Calculations on the (1 0 0) face of tetragonal CaCu9Cd2 intermetallic [P4/mbm, tetragonal] (4.1 Å thick film) with HISS (remark: doubtful: it includes the strain energy of another functional's geometry) yield a surface energy of 1.27 J m⁻².
Calculations on the (0001) face of hexagonal gold antimonide (Au2Sb) [P6_3/mmc, hexagonal] (12.8 Å thick film) with rVV10 (remark: doubtful: it includes the strain energy of another functional's geometry) yield a surface energy of 1.20 J m⁻².
Calculations on the (10-10) face of trigonal calcium tin telluride (CaSn2Te3) [P-3m1, trigonal] (15.4 Å thick film) with DFT-r2SCAN yield a surface energy of 0.36 J m⁻².
Calculations on the (1 0 0) face of tetragonal CaCu2Al2 intermetallic [P4/nmm, tetragonal] (4.1 Å thick film) with DFT (LDA) (remark: doubtful: it includes the strain energy of another functional's geometry) yield a surface energy of 1.23 J m⁻².
With DFT-PBEsol, we obtain for the (1 0 0) face of tetragonal yttrium gold silicide (Y2AuSi2) [P4/mbm, tetragonal] (10.2 Å thick film) a surface energy of 1.44 J m⁻².
With HISS, we obtain for the (1 0 0) face of orthorhombic Ba2ZnBi2 intermetallic [Cmc2_1, orthorhombic] (9.7 Å thick film) (remark: doubtful: it includes the strain energy of another functional's geometry) a surface energy of 0.60 J m⁻².
With DFT (LDA), we obtain for the (1 1 0) face of cubic tantalum osmium antimonide (TaOsSb) [F-43m, cubic] (8.7 Å thick film) (remark: doubtful: it includes the strain energy of another functional's geometry) a surface energy of 2.36 J m⁻².
With r2SCAN+rVV10, we obtain for the (001) surface of Ca3RhSn3 [C2/m] (14.2 Å film) (remark: doubtful: it includes the strain energy of another functional's geometry) a surface energy of 0.85 J m⁻².
Calculations on the (1 0 0) face of tetragonal Hf2Rh2In intermetallic [P4/mbm, tetragonal] (7.5 Å thick film) with DFT-PBEsol yield a surface energy of 1.96 J m⁻².
With EAM (force field), we obtain for the (0 0 1) face of tetragonal Co8Al intermetallic [I4/mmm, tetragonal] (7.0 Å thick film) a surface energy of 1.95 J m⁻².
Calculations on the (0 1 0) face of orthorhombic BaPd5Ga2 intermetallic [Immm, orthorhombic] (10.6 Å thick film) with PET-OMat-S (machine-learned potential) yield a surface energy of 1.04 J m⁻².
With PET-OMAD-S (machine-learned potential), we obtain for the (001) surface of LaGa3 [C2/m] (20.8 Å film) a surface energy of 0.69 J m⁻².